DFT results

crystal & space group & functional & remark & energy relative to the Pnnm structure [meV/atom] \\
\hline
tetragonal CaCl₂ & - & DFT (LDA) & - & 4.25 \\
Pt₂B & Fm-3m & rSCAN & doubtful: it includes the strain energy of another functional's geometry & 53.38 \\